Calculated properties

PET-OMat-S (machine-learned potential) run on BaRuN3 in Pmc21 (remark: without LO-TO splitting) finished: ω_max(Γ) = 1874 cm⁻¹
DFT-r2SCAN run on Rb2BaZn2S4 in C2/m finished: shear modulus (VRH average) = 14.24 GPa, E_VRH = 35.36 GPa, Poisson's ratio (Voigt–Reuss–Hill average) = 0.241, longitudinal wave velocity of the polycrystalline aggregate = 3.410 km s⁻¹, polycrystalline shear wave velocity = 1.992 km s⁻¹
DFT-PBEsol run on AuAg₄CuSn₄ intermetallic in Pm, at 2 GPa finished: longest Sn bond length in the first coordination shell = 3.234 angstrom, volumetric strain = -2.314 %
DFT-r2SCAN run on Co₃Ni₃Ge₂Si₄ in Pm finished: electronic density of states near the Fermi level (within about 0.4 eV) = 0.499 states/eV per atom
PET-OMat-S (machine-learned potential) run on lanthanum silver aluminum germanide La₂Ag₃Al₄Ge in P4̄m2 finished: softest optical mode frequency at q = 0 (negative if unstable) = 28.75 cm⁻¹
DFT-PBEsol run on MnOs₆Al₅ intermetallic in Cmmm, on the lattice of MnFe6Al5 (remark: doubtful) finished: spin polarisation near the Fermi level = 10.67 %, largest local spin magnetic moment μ_spin = 2.031 Bohr magnetons
DFT-r2SCAN run on vanadium titanium silicide VTiSi₄ in F222, +3% biaxial strain in the (001) plane, other dimensions held finished: electronic density of states near the Fermi level (within about 0.2 eV) = 0.331 states/eV per atom, total energy per atom referenced to zero strain = 25.85 meV atom⁻¹, avg. in-plane stress (+ = tension) = 9.655 GPa
DFT (LDA) run on hafnium titanium zirconium silicide HfTiZr₄Si₄ in P4/m finished: electronic density of states near the Fermi level (within about 0.2 eV) = 0.902 states/eV per atom
DFT-PBEsol run on KScSeTe in R3m finished: ΔEf = -1.43 eV per atom
DFT-r2SCAN run on sodium calcium bromide Na₂CaBr₄ in I4/mmm finished: electron effective mass = 0.42 m₀
DFT-PBEsol run on Pd2Ge in P4/nmm finished: electronic density of states near the Fermi level (within about 0.2 eV) = 0.186 states/eV per atom, shear modulus (VRH average) = 39.63 GPa, E_VRH = 110.4 GPa, total-energy difference E − E_P6̄2m = 56.91 meV atom⁻¹, Poisson's ratio (Voigt–Reuss–Hill average) = 0.393, longitudinal wave velocity of the polycrystalline aggregate = 4.647 km s⁻¹
PET-OMat-S (machine-learned potential) run on L12 NiPt3 in Pm-3m finished: longitudinal wave velocity of the polycrystalline aggregate = 4.191 km s⁻¹, polycrystalline shear wave velocity = 2.015 km s⁻¹, ΘD (elastic) = 276.4 K
LAK run on cobalt aluminum germanide Co₂Al₂Ge in P3̄m1 (remark: doubtful: it includes the strain energy of another functional's geometry) finished: ΔEf = -0.15 eV per atom
DFT-PBEsol run on Zr₃Ir₂PdAl₃ intermetallic in P6̄2m, on the lattice of Zr3Co2PdAl3 finished: electronic density of states near the Fermi level (within about 0.2 eV) = 0.398 states/eV per atom
DFT-HSE06 run on Pb₃SeOI₂ in Cm finished: cell volume per atom = 35.6 Å3/atom
rev-vdW-DF2 run on Mo3Se5Te in Cm finished: unit cell dimension a = 13.39 angstrom, unit cell dimension b = 3.346 angstrom, c = 10.19 angstrom, ρ = 6.989 g/cc, average nearest-neighbour interatomic distance = 2.559 angstrom, β (conventional cell) = 122.5 °
PBEsol+D3 run on CO₂-III, at 2 GPa finished: harmonic average of the effective mass of holes over crystal directions = 2.232 m₀
rVV10 run on C₁₄H₈Se₂ in P2₁/c finished: ΔEf = 0.01 eV per atom
DFT-r2SCAN run on CdZr₂Mo intermetallic in P4/mmm finished: ΔEf = -0.13 eV per atom
DFT-r2SCAN run on tantalum cobalt silicide TaCoSi in R3̄m finished: ΔEf = -0.15 eV per atom
DFT-PBEsol run on Sc₃Fe₂Co₆Ni intermetallic in R3̄m finished: electronic density of states near the Fermi level (within about 0.4 eV) = 1.270 states/eV per atom, spin polarisation near the Fermi level = -36.45 %, largest local spin magnetic moment μ_spin = 2.151 Bohr magnetons
r²SCAN-L run on Co₃Ni₄ intermetallic in I4/mmm, +2.4% uniaxial strain along [001] finished: electronic density of states near the Fermi level (within about 0.2 eV) = 1.035 states/eV per atom, spin polarisation near the Fermi level = -72.30 %, largest local spin magnetic moment μ_spin = 1.751 Bohr magnetons
rev-vdW-DF2 run on Sn3HfS3Se5 in P3m1, +1% biaxial strain in the (0001) plane finished: onset energy of strong light absorption (abs. coeff. 10/μm) = 1.579 eV, reflectivity R(λ = 589 nm) = 39.31 %, refractive index at a wavelength of 589 nm = 3.978, absorption index k at 589 nm = 1.199, refractive index at a wavelength of 193 nm = 1.402, absorption index k at 193 nm = 2.377
vdW-DF2 run on MoMnFeZn intermetallic in F4̄3m finished: orbital moment of the most magnetic element = 0.019 Bohr magnetons